Crystal & Space group & Case & Functional & Remark & Result \\
\hline
ordered SnS$_{1.5}$Te$_{0.5}$ & P3m1 & point defect v$_{\mathrm{S}}$[0] (site 5 of 6), calculated in a cell of 48 atoms & rVV10 & - & DOS within ~0.4 eV of E$_F$ 0.335 states/eV per atom \\
beta-Ti$_3$Au & - & point defect Fe$_{\mathrm{Ti}}$, 1 of 24 replaced & HISS & doubtful: the cell isn't fully relaxed & DOS within ~0.4 eV of E$_F$ 0.419 states/eV per atom; spin polarization near the Fermi level -7.48 %; net spin magnetisation per cell 2.304 μ_B; highest spin moment of any atom 3.368 μ_B \\
Zr$_6$CN & P-31c & - & HSE12 & - & DOS within ~0.4 eV of E$_F$ 0.570 states/eV per atom \\
Sc$_4$GeN$_3$ & P6$_3$/mmc & point defect Sn$_{\mathrm{Ge}}$, x_Sn = 25% & r2SCAN+SOC & - & DOS within ~0.4 eV of E$_F$ 0.181 states/eV per atom \\
SrPdAgSi$_2$ & I-4m2 & point defect La$_{\mathrm{Sr}}$, 1 of 5 replaced & HISS & - & DOS within ~0.4 eV of E$_F$ 0.319 states/eV per atom \\
HfRhAl & Pnma & point defect In$_{\mathrm{Al}}$, 1 of 8 replaced & r2SCAN meta-GGA & - & DOS within ~0.4 eV of E$_F$ 0.462 states/eV per atom \\
HfIrCu4 & F-43m & Nb substituting for Hf, 1 in 4 & BEEF-vdW & - & DOS within ~0.4 eV of E$_F$ 0.570 states/eV per atom \\
SrMgRh4 & F-43m & - & DFT-LDA & - & DOS within ~0.4 eV of E$_F$ 1.189 states/eV per atom \\
Mg$_3$Y$_3$AgCuZn & P3 & point defect Sn$_{\mathrm{Zn}}$, 1 of 6 replaced & HSE06 hybrid DFT & - & DOS within ~0.4 eV of E$_F$ 0.650 states/eV per atom \\
Ti$_5$NbRu$_6$ & Immm & point defect v$_{\mathrm{Ti}}$[0] (site 2 of 3), calculated in a cell of 24 atoms & r2SCAN meta-GGA & - & DOS within ~0.4 eV of E$_F$ 0.310 states/eV per atom \\
alpha-molybdenum diboride & P6/mmm & point defect v$_{\mathrm{B}}$[0], calculated in a cell of 24 atoms & AM05 & doubtful: the average over energy may be far from the value at the Fermi level itself, and can even change the other way & DOS within ~0.4 eV of E$_F$ 0.457 states/eV per atom \\
Nb$_3$WMo$_2$ & Imma & - & WC & - & DOS within ~0.4 eV of E$_F$ 0.690 states/eV per atom \\
Fe3As & Pm-3n & - & DFT (PBEsol) & - & DOS within ~0.4 eV of E$_F$ 0.676 states/eV per atom; spin polarization near the Fermi level -32.08 %; highest spin moment of any atom 2.308 μ_B \\
niobium monoxide (NbO) & Pm-3m & point defect P$_{\mathrm{O}}$, x_P = 8.33% & OFR2 & - & DOS within ~0.4 eV of E$_F$ 0.383 states/eV per atom \\
ZrBi & P2$_1$3 & point defect Bi$_{\mathrm{Zr}}$[0], calculated in a cell of 32 atoms & r2SCAN+D3(BJ)-ATM+SOC & - & DOS within ~0.4 eV of E$_F$ 0.491 states/eV per atom \\
RuIn$_2$ & P4/mmm & point defect v$_{\mathrm{In}}$[0], calculated in a cell of 24 atoms & DFT (PBEsol) & - & DOS within ~0.4 eV of E$_F$ 0.540 states/eV per atom \\
Mn2N & P-31m & neutral Mn vacancy, 27-atom cell & r2SCAN meta-GGA & - & DOS within ~0.4 eV of E$_F$ 0.533 states/eV per atom; spin polarization near the Fermi level -4.94 %; net spin magnetisation per cell 42.65 μ_B; highest spin moment of any atom 2.749 μ_B \\
Fe6BGe2 & P-62m & Si substituting for Ge, 1 in 6 & r2SCAN+rVV10 & - & DOS within ~0.4 eV of E$_F$ 0.440 states/eV per atom; spin polarization near the Fermi level -61.72 %; net spin magnetisation per cell 40.92 μ_B; highest spin moment of any atom 2.542 μ_B \\
TaW$_2$Mo & Imm2 & point defect v$_{\mathrm{Ta}}$[0], calculated in a cell of 36 atoms & r2SCAN+SOC & - & DOS within ~0.4 eV of E$_F$ 0.495 states/eV per atom \\
Ta3Mo4Cr & P4/mmm & - & BEEF-vdW & - & DOS within ~0.4 eV of E$_F$ 0.616 states/eV per atom \\
Ti$_3$C$_2$Si MAX phase & - & point defect Pd$_{\mathrm{Si}}$, 1 of 8 replaced & r2SCAN meta-GGA & - & DOS within ~0.4 eV of E$_F$ 0.333 states/eV per atom \\
RhPdCu$_6$ & P4/mmm & point defect v$_{\mathrm{Cu}}$[0] (next to 8 Cu and 4 Rh), calculated in a cell of 32 atoms & HSE06 hybrid DFT & - & DOS within ~0.4 eV of E$_F$ 0.372 states/eV per atom \\
La$_2$Zn$_3$AlGe$_4$ & P-4m2 & point defect Cd$_{\mathrm{Zn}}$ (5-fold site), x_Cd = 8.33% & HSE06 hybrid DFT & - & DOS within ~0.4 eV of E$_F$ 0.298 states/eV per atom \\
Y$_2$TaPt$_4$Ge$_3$ & C222 & point defect Au$_{\mathrm{Pt}}$ (site 3 of 3), 1 of 12 replaced & vdW-DF-cx & - & DOS within ~0.4 eV of E$_F$ 0.563 states/eV per atom \\
PtCuZn$_3$Sn$_2$ & P6$_3$/mmc & point defect Mg$_{\mathrm{Sn}}$, 1 of 12 replaced & r2SCAN meta-GGA & - & DOS within ~0.4 eV of E$_F$ 0.241 states/eV per atom \\
CaCuO$_2$ & Cmcm & point defect v$_{\mathrm{Cu}}$[0], calculated in a cell of 32 atoms & DFT (PBEsol) & - & DOS within ~0.4 eV of E$_F$ 0.142 states/eV per atom \\
ordered Hf$_{0.5}$Zr$_{0.5}$Ni$_2$ & F-43m & - & rev-vdW-DF2 & - & DOS within ~0.4 eV of E$_F$ 0.946 states/eV per atom \\
W$_3$SnS$_4$Se$_4$ & Pm & point defect As$_{\mathrm{S}}$ (site 1 of 4), 1 of 8 replaced & rev-vdW-DF2 & - & DOS within ~0.4 eV of E$_F$ 0.355 states/eV per atom \\
K$_3$ScTa$_2$O$_9$ & P-3m1 & point defect W$_{\mathrm{Ta}}$, 1 of 6 replaced & vdW-DF3-opt2 & - & DOS within ~0.4 eV of E$_F$ 0.507 states/eV per atom \\
WMo$_2$Al & P4$_2$/mmc & point defect v$_{\mathrm{Mo}}$[0], calculated in a cell of 32 atoms & HSE06 hybrid DFT & - & DOS within ~0.4 eV of E$_F$ 0.397 states/eV per atom \\
Pt$_5$GaBi & P4/mmm & point defect Pb$_{\mathrm{Bi}}$, 1 of 4 replaced & HSE06 hybrid DFT & - & DOS within ~0.4 eV of E$_F$ 0.258 states/eV per atom \\
Ta$_4$Ni$_3$PtSi$_4$ & P-43m & - & DFT (PBEsol) & - & DOS within ~0.4 eV of E$_F$ 0.822 states/eV per atom; formation energy referenced to the F-43m phases of TaPtSi and TaNiSi -2.277 meV per atom \\